First-principles data

[r2SCAN+rVV10] LiV2O6H in P2/c, monoclinic: lowest zone-center optical phonon frequency = -985 cm^-1, frequency of the highest optical mode at the Γ point (LO–TO splitting included) = 1416 cm^-1
[r2SCAN+rVV10] TlAlSe2 in I4/mcm, tetragonal: lowest zone-center optical phonon frequency = 11 cm^-1, frequency of the highest optical mode at the Γ point (LO–TO splitting included) = 407 cm^-1
[r2SCAN+rVV10] RbCl5 in Cm: lowest zone-center optical phonon frequency = 42 cm^-1, frequency of the highest optical mode at the Γ point (LO–TO splitting included) = 459 cm^-1
[r2SCAN+rVV10] MgGaCl3 in R3c: lowest zone-center optical phonon frequency = 10 cm^-1, frequency of the highest optical mode at the Γ point (LO–TO splitting included) = 343 cm^-1, mean wavenumber of the polar vibrational modes = 10 cm^-1